First-principles data

| compound | system | functional | remark | segregation energy referenced to an interstitial site in bulk RuAl (negative values favor segregation) [eV] |
|---|---|---|---|---|
| interstitial O at the coincidence interface of RuAl(110) with O-terminated α-quartz SiO2(0001) | most stable interstitial site, one solute atom per 1.26 nm², matched at 10:6 surface cells, rotated by 0°, SiO2 strained by 1.1% and -1% | r²SCAN | not checked against measurements; an idealized interface, with no sites tried inside the SiO2; the partner has distorted; may not be fully relaxed; the host has moments that may be an artifact; the interface was relaxed in a higher electronic state | -3.16 |